DFT results

[PBEsol on rescaled r2SCAN geometries] Ti5Si3 (P63/mcm, hexagonal), Br trapped at a vacancy of Si, Br next to 9 Ti and 2 Si, including the vacancy's formation, Br taken from Br2 gas, removed Si referred to the pure element (remark: not checked against measurements): solution energy (without zero-point energy) = 1.61 eV, solution energy (with zero-point energy from r2SCAN) = 1.63 eV
[r2SCAN+rVV10//rev-vdW-DF2] reaction TiCpCl3* → TiCl3* + (Cp)* on Al-terminated γ-TiAl(110) precovered with 19.0 Ti per nm², 1.37 nm² cell (remark: the same calculation in rev-vdW-DF2 missed its lab check on clean surfaces' barriers; the surface itself rearranges; the layer rearranges into a lower form than its reference; an adsorbed state may be short-lived; it may split as it lands; the barrier may be far too high, as the path may not begin at the reactant's lowest pose; the path may rise further; only an estimate, as no saddle converged; the slab's lower magnetic state isn't used): activation barrier from the adsorbed reactant = 0.79 eV
[harmonic transition-state theory on optB88-vdW//rev-vdW-DF2] reaction Al(C2H5)3* → Al(C2H5)2* + C2H5* on Al-terminated θ-CuAl2(001) precovered with 3.3 (Cp) per nm², 1.83 nm² cell (remark: the same calculation in rev-vdW-DF2 missed its lab check on clean surfaces' barriers; the surface itself rearranges; the layer rearranges into a higher form than its reference, and a lower one may exist; the search may have missed a lower arrangement of the layer; the barrier may be far too high, as the top wasn't joined to the reactant; getting through the layer probably has a higher barrier; no saddle, as the path falls straight to the products; may be too fast, as any rise to the separated fragments isn't counted): log10 of the forward rate constant in s⁻¹ (200 °C) = -5.9, log10 of the forward rate constant in s⁻¹ (300 °C) = -3.0, log10 of the forward rate constant in s⁻¹ (400 °C) = -1.0, log10 of the reaction probability per collision from the gas (300 °C, if the layer doesn't block it) = -10.8
[rev-vdW-DF2] ligand loss from adsorbed Al(N(CH3)2)3Br to adsorbed Al(N(CH3)2)2Br plus adsorbed N(CH3)2 on D0₂₃ ZrAl3(110) with Al termination: Al-N distance in the transition state (breaking bond) = 2.74 Å, magnitude of the transition state's imaginary frequency (rigid slab) = 74 cm-1, net Bader charge on the adsorbate in the transition state = -1.64 e, zero-point correction to the forward barrier = -0.05 eV
[r2SCAN+rVV10] Ta(110) (clean), band of the bend of CH bonded to two C and two Ta (mixed with the C-C stretch of CH bonded to two C and two Ta; the 6th highest in wavenumber of 9 such; 3 modes per cell) at the reacting site after the step RuCp2 → Ru(C5H5)* + C5H5*, 1.2 nm² cell (remark: the product may have lower forms): share of the named motion in the band = 49 %
[DD-PBE0 + transition-state theory with r2SCAN prefactors] an O vacancy in amorphous In-La oxide (In:La = 5:1), mean over sites (remark: a learned potential made the glass; not checked against measurements; only 4 of 12 sites gave a value; in r2SCAN it would probably ionise first at most sites; a larger cell would probably lower r2SCAN's barrier at most sites): log10 of the lowest-barrier hop's rate per second (charge 0, the vacancy moves, at 100 °C) = -8.8, log10 of the lowest-barrier hop's rate per second (charge 0, the vacancy moves, at 250 °C) = -2.4, log10 of the lowest-barrier hop's rate per second (charge 0, the vacancy moves, at 400 °C) = 1.2
[r2SCAN+rVV10] amorphous SiBCN (hydrogen content 8 at.%, cell composition Si28B24N54C8H10), one NO molecule (remark: not checked against measurements; the glass is a bond-switching model; the search can miss sites where the gas takes an electron or reacts; for the intact gas, which may also react with the glass; may be too low, as a cell with no path isn't counted; in some cells counted from a lower form of the glass, or what the saddle joins is unconfirmed, or the barrier is only a lower bound for its path, or the top is approximate, as no saddle converged, or a structure isn't fully relaxed, or another electronic state may be lower): barrier to diffusion (highest point of the easiest path through the glass, relative to the lowest site, median over 4 cells) = 1.17 eV, barrier to diffusion with zero-point energy (highest point of the easiest path through the glass, relative to the lowest site, median over 4 cells) = 1.21 eV
[r2SCAN on HSE06 geometries] cubic diamond (C), defect pair of a substitutional nitrogen impurity and a substitutional oxygen impurity, charge 0, spin 1/2, about Cs symmetry, nucleus: C with 4 C at 1.54 to 1.55 Å, 2.51 Å from the atom with the most spin, mean of 2 alike (remark: in a test radical the isotropic part was over 25% off the all-electron value): isotropic ¹³C hyperfine coupling a = 16.4 MHz, axial ¹³C hyperfine coupling b (A∥ = a + 2b) = 1.48 MHz
[LAK with a full core hole on r2SCAN geometries] amorphous gallium-zinc oxide (1:1 Ga:Zn), O atom (neighbours Ga at 1.83 Å (which has 4 O), Ga at 1.90 Å (4 O), Zn at 1.98 Å (4 O); 3.75 Å from the defect) at an O vacancy (charge 0; the missing O was bonded to 2 Ga and 2 Zn; nearest metals Ga at 1.2 Å, Ga at 1.6 Å, Zn at 2.4 Å, Zn at 2.4 Å and Zn at 3.4 Å), 1 eV broadening, energy scale calibrated to ZnO's measured peak (remark: such values missed their lab check; a learned potential made the glass): onset of the O K-edge absorption (where the cross-section reaches 0.25 Mb) = 532.17 eV, centroid of the O K-edge absorption (over 528 to 548 eV) = 538.82 eV, peak energy of the O K-edge absorption (1st of 3 peaks) = 536.1 eV, peak energy of the O K-edge absorption (2nd of 3 peaks) = 538.1 eV, peak energy of the O K-edge absorption (3rd of 3 peaks) = 543.4 eV
[HSE06 on r2SCAN geometries] amorphous In-Ga-Zn oxide (In:Ga:Zn = 10:1:1), In atom (with a share of the trapped electrons; neighbours O at 2.17, 2.19, 2.20 and 2.39 Å; nearest metal In at 2.97 Å; 1.95 Å from the defect) at an O vacancy with one H 3.6 Å away (charge -1; as H on metal; the missing O was bonded to 3 In and 1 Zn; the metals nearest to the vacant site are In at 1.7 Å, In at 2.0 Å, In at 2.3 Å, In at 3.5 Å and In at 3.9 Å) (remark: such values missed their lab check, which had only other elements; a learned potential made the glass; it may ionize in a larger cell; metals trap two of the electrons, and in HSE06 such forms are almost never as stable as charge +1): quadrupole coupling C_Q of ¹¹⁵In = -253 MHz, field-gradient asymmetry η = 0.73
[RPBE on r2SCAN geometries] reconstructed clean monoclinic HfO2(001) after O → 2 Br replacement at a density of 0.9 per nm², recoil ejection of Br from the surface, kick along the outward normal to the Br atom, which has 3 Br-Hf bonds to the surface and lies 0.69 Å below the highest atom, 1.06 nm² cell at 0 K (remark: not checked against measurements): frozen-atom removal energy (to take neutral Br far away with every atom frozen) = 4.79 eV
[LC-ωPBE-D3(BJ)/SMD//B3LYP-D4] aqueous Si–N hydrolysis of the SiF3-N(SiH3)2 cluster model of SiN_x with water as the attacking species, 4 further explicit waters, in pure water, an alternative to the lowest path found, associative path (remark: this method missed its lab check; ωB97M-V's Si-N barriers are far below those from measured etch rates): Gibbs energy barrier at 25 °C (largest rise from the reactants or any minimum reached first) = 36.9 kJ/mol
[harmonic transition-state theory on optB88-vdW//rev-vdW-DF2] the reaction CHCHCHC* → CHCHCH* + C* on Rh(100) (remark: the same calculation in rev-vdW-DF2 missed its lab check on barriers): log10 of the forward rate constant in s⁻¹ (200 °C) = 5.2, log10 of the forward rate constant in s⁻¹ (300 °C) = 6.6, log10 of the forward rate constant in s⁻¹ (400 °C) = 7.5, log10 of the backward rate constant in s⁻¹ (300 °C, per site at unit coverages) = 1.0
[r2SCAN] AlSc (Pm-3m, cubic), free-standing 1.85 nm thick (111) film, 19 atomic layers, both faces Al-terminated (remark: not checked against measurements): excess energy over the bulk crystal (0 K, surplus atoms referred to Al metal) = 0.205 eV/atom, excess energy per nominal surface area (0 K, surplus atoms referred to Al metal) = 1.58 J/m²
[B3LYP-D4/C-PCM with no outer waters] [Hf(H2P2O7)(OH)2(H2O)4] (solvent: water), capped trigonal prismatic, singlet, ligand bound by 1 phosphoryl O, protonated at phosphoryl O ×2; ligand, in any protonation state: pyrophosphate: O-H bond length of the most positive H = 0.972 Å, zero-point energy = 467.3 kJ/mol, coordination number of Hf = 7
[ωB97M-V with measured sublimation enthalpies] WCl6(g) + 6 SiH(CH3)3(g) → W(s) + 6 SiCl(CH3)3(g) + 3 H2(g) (remark: this method missed its lab check): reaction enthalpy at 298 K = -6.87 eV